crystal	space group	system	theory	remark	result
cubic gallium phosphide	-	ruthenium dopant on a gallium site (Ru_Ga), total magnetization (μB): 1 for q = 0, 2 for q = -1	HISS	the spin is unsure; from an extrapolated curve; such barriers missed their lab check, and real ones can be far lower	classical electron-capture energy barrier from the crossing of the configuration-coordinate curves, initial charge 0 0.84 eV; Eb,p (classical, CC diagram, q = -1 before capture) 1.89 eV
monoclinic IGZO	P2/m	selenium dopant on an oxygen site (Se_O), cation-ordered structure, O site coordinated by 1 Ga + 3 In (mean distance 2.15 Å), total magnetic moment 0 μB for q = +4 and 1 μB for q = +3	HSE06	it has rearranged away from the named sites; one charge is never the lowest (negative U); an unsure charge correction; such barriers missed their lab check, and real ones can be far lower	Eb,p (classical, CC diagram, q = +3 before capture) 0.02 eV
4H-SiC	P63mc	Ni on Si's site, on the hexagonal site of Si, net spin 3 μB at charge -1 and 2 μB at charge -2	HISS	from an extrapolated curve; such barriers missed their lab check, and real ones can be far lower	classical electron-capture energy barrier from the crossing of the configuration-coordinate curves, initial charge -1 0.69 eV
hexagonal gallium nitride	-	antimony dopant on a gallium site (Sb_Ga), total magnetization (μB): 0 for q = +2, 1 for q = +1	DD-r²SCAN	from an extrapolated curve; such barriers missed their lab check, and real ones can be far lower	classical electron-capture energy barrier from the crossing of the configuration-coordinate curves, initial charge +2 0.02 eV; nonradiative electron capture barrier in the Marcus approximation, charge state +2 before capture 0.00 eV; nonradiative hole capture barrier in the Marcus approximation, charge state +1 before capture 1.26 eV